formula; space group; case; method; remark; result
MgLaNi2Al2; P-3m1; -; MACE-MPA-0 (machine-learned potential); -; V/N 19 Å^3/atom
LaIrRhPt3; Imma, #74; -; HSE06; -; V/N 18 Å^3/atom
CH4N2Se; P2_1/c, #14; -; rVV10; -; calculated E_gap 3.3 eV
MgB4; Pnma, #62; +3.6% biaxial strain parallel to (001), zero out-of-plane strain; r2SCAN; doubtful: the gap is so narrow that the bands may be inverted; electron band mass 0.43 m_e
MnRhPd6; Fmmm; -; PBEsol; -; "crystallographic density D_x 11.57 g/cm3; avg. NN distance r_NN 2.697 Å; cell length a 5.436 Å; b 7.676 Å; lattice constant c 10.96 Å; mean Pd-site bond distance (CN = 12) 2.727 Å"
GaBN2; P-6m2, #187; -; PET-MAD-S 1.6+D3(BJ) (machine-learned potential); without LO-TO splitting; highest phonon wavenumber at q = 0 (without LO–TO splitting) 1079 cm-1
SrNiP6; C2/m, #12; -; r2SCAN; -; "crystallographic density D_x 3.450 g/cm3; avg. NN distance r_NN 2.315 Å; cell length a 7.702 Å; b 8.038 Å; lattice constant c 5.985 Å; lattice angle β of the conventional cell 120.4 °"
Rb2CaHgF6; Fm-3m; -; rMS-RPBEl; -; V/N 20 Å^3/atom
Ti6MoCu; Pmmm, #47; -; r2SCAN; -; "cell length a 3.140 Å; b 6.065 Å; lattice constant c 6.758 Å; crystallographic density D_x 5.763 g/cm3; avg. NN distance r_NN 2.712 Å"
YGe2; I4_1/amd, #141; -; LDA; -; V/N 20 Å^3/atom
SrMoFeP2; I-4m2, #119; ↑↑↓; HISS; -; "average DOS within approximately ±0.4 eV of the Fermi level 0.233 states/eV per atom; spin polarisation in the vicinity of the Fermi level 4.55 %; largest atomic spin magnetic moment 2.837 μ_B"
Cd4MnPd5; P4/mmm, #123; in the ferromagnetic phase; PBEsol; -; V/N 16 Å^3/atom